Computed values

[HSE06 on r²SCAN geometries] Si (Fd-3m), interstitial Ru at the Frank partial of interstitial type, Burgers vector 1/3⟨111⟩, line along ⟨110⟩, fault plane (111), core structure: 5/7 ring, with every atom fourfold, one defect per 15.4 Å of line (remark: the same calculation in r2SCAN missed its lab check): binding energy to the dislocation (positive if they attract, Fermi level 0.19 eV above the valence band) = 1.14 eV, binding energy to the dislocation (positive if they attract, Fermi level 0.8 eV above the valence band) = 1.14 eV
[HSE06 on r²SCAN geometries] GaAs (F-43m), interstitial O at the Ga core of the perfect 60° dislocation, Burgers vector 1/2⟨110⟩, line along ⟨110⟩, glide plane (111), core structure: glide set, with a 5/7 ring and a single period, one defect per 16.0 Å of line (remark: the same calculation in r2SCAN missed its lab check in Si): binding energy to the dislocation (positive if they attract, Fermi level 0.17 eV above the valence band) = 2.27 eV, binding energy to the dislocation (positive if they attract, Fermi level 1.08 eV above the valence band) = 2.27 eV
[dielectric-dependent r²SCAN hybrid on r²SCAN geometries] cubic SiC (F-43m, #216), aluminum on the silicon sublattice at the Si-core 90° Shockley partial dislocation, Burgers vector 1/6⟨112⟩, line along ⟨110⟩, glide plane (111), core structure: glide set, with the double-period reconstruction, one defect per 12.3 Å of line (remark: the same calculation in r2SCAN missed its lab check in Si): binding energy to the dislocation (positive if they attract, Fermi level at mid-gap, charge +1 at the core and -1 in the bulk) = 0.78 eV